DFT results

As measured, unstrained GaSb (cubic, F-43m) has a Young's modulus of 76 GPa (298 K). As measured, unstrained GaSb (phase not stated) has a shear modulus of 34.2 GPa (isotropic average). As measured, unstrained GaSb (sphalerite, F-43m) has a Poisson's ratio of 0.3. LDA gives gallium antimonide (GaSb) (cell parameters taken from InSb) a shear modulus (Hill average) of 24.51 GPa, a Young's modulus (Hill average) of 51.83 GPa, an elastic constant C11 of 45.96 GPa, an elastic constant C12 of 6.28 GPa, an elastic constant C44 of 28.24 GPa and a Poisson's ratio (Hill average) of 0.057.

PBE predicts that V2TaMoP4 (vanadium tantalum molybdenum phosphide) in P-6m2 (biaxial ε_∥ = -3%, (0001) plane) (remark: doubtful) has an energy relative to the unstrained cell of 23.82 meV/atom.

HSE06 predicts that YGa5N6 (yttrium gallium nitride) in P3m1 has a computed smallest direct gap of 2.969 eV.

r²SCAN+rVV10 predicts that Sb2PI in P3m1 has a density of states within about 0.4 eV of the Fermi level of 0.410 states/eV per atom.